| Compound | Space group | Case | Method | Remark | Result |
|---|---|---|---|---|---|
| rhombohedral Mn3MoS8 | R-3m | - | rVV10 | doubtful | computed band gap 0.00 eV |
| tetragonal TaVCu6Zn4 | I4/mmm | +2.4% shear strain between [110] and [001] | DFT-r2SCAN | - | lowest optical phonon at the zone centre (negative if imaginary) 85.95 cm⁻¹ |
| tetragonal Zr8CuRuRh2 | I4/mmm | - | DFT-r2SCAN | - | density 7.915 g/cm³; mean distance to the nearest neighbour 2.843 Å; lattice constant a 4.651 Å; lattice constant c 21.34 Å; mean distance from Ru to its 8 nearest neighbours 2.841 Å; mean distance from Cu to its 8 nearest neighbours 2.841 Å |
| HfSn2PtS8 | C2/m | - | DFT-HSE06 | - | computed smallest direct gap 1.723 eV |
| rhombohedral Mg2HgI4 | R-3m | - | vdW-DF2 | - | volume 39.4 Å³ per atom |
| 4H-ZnS | P63mc | +2.4% uniaxial strain along [11-20] | DFT-r2SCAN | - | mean transverse strain -0.707 % |
| triclinic Pb2Hg4Se3S3 | P1 | - | GW (G₀W₀@HSE06) | - | computed smallest direct gap 2.324 eV |
| tetragonal MnSi2 | P4/mmm | - | DFT-HSE06 | - | computed band gap 0.00 eV |
| Pt3Au6ZnHg2 | Cmm2 | +2% biaxial strain in the (100) plane | DFT-r2SCAN | - | lowest optical phonon at the zone centre (negative if imaginary) 30.17 cm⁻¹ |
| Ti2VC3 | Immm | - | DFT-r2SCAN | - | electron-phonon coupling constant λ 0.558; electrons' mean free path at 300 K 4.423 nm |
| rhombohedral Y2MoAl3 | R-3m | - | AM05 | - | formation energy -0.38 eV per atom |
| tetragonal Hf2Sn2SeS | P4mm | - | DFT-PBEsol | - | volume 20.4 Å³ per atom |